Simulation summary

formula	symmetry	theory	real part of the dielectric function at 633 nm	imaginary part of the dielectric function at 633 nm
SrYNi2In4	Amm2	r2SCAN	-1.7	19
Rh2ZnSi	Fm-3m	r2SCAN	3.9	14
Ta4CoRh	P4/mcc	r2SCAN	-3.7	28
Hf2PdCu	P4/mmm	r2SCAN	-7.3	12
InGa2	P63/mmc	r2SCAN	-53	18
Ca2Cu4GaSi3	P-4m2	r2SCAN	-5.2	12
TaNb2	Cmmm	r2SCAN	-2.5	13
ZrFeP	P4/nmm	r2SCAN	-2.2	20
Y2IrPt3Al4	P-4m2	r2SCAN	-3.7	16
Ho5Rh3	P63/mcm	r2SCAN	-0.88	19
LaGe5	Immm	r2SCAN	-10	32
La2Rh3AuAs4	P-4m2	r2SCAN	2.1	12